| formula | symmetry | case | theory | remark | result |
|---|---|---|---|---|---|
| Zr3NbCo8 intermetallic | R3m | - | r²SCAN | - | cell parameter a 4.808 Å; c 23.57 Å |
| L12 Pt3Sn | Pm-3m | Cd substituting for Sn, 1 in 8 | BLYP | doubtful: it includes the strain energy of another functional's geometry | substitutional energy 0.07 eV |